Computed values

A Ga atom (in C4H10Ga; bonded to 2 C, and to Cl of the surface) of reacted GaEt3 (split into C4H10ClGa (with Cl from the slab, with no bond to the surface) and C2H5 (on Si)) on Si(100)-(2×1), with one Cl on each dimer atom (coverage 0.85 per nm²) was studied in PBEsol ΔSCF on r²SCAN+rVV10 geometries (remark: not checked against measurements; other products may be lower), where its core-level Ga 2p3/2 binding-energy shift (relative to Ga bonded to 3 C in gaseous GaEt3) equals -0.22 eV.
Within r²SCAN+rVV10, a single Cu adatom on Cu(111) with a quarter monolayer of S (remark: the added element's arrangement is assumed) is found to have a distance to the nearest S atom (at its lowest site) of 2.21 Å, a height above the clean surface's outermost atom (at its lowest site) of 0.27 Å, a Bader charge (at its lowest site) of 0.44 e and a magnitude of its Hirshfeld spin moment (at its lowest site) of 0.00 μB.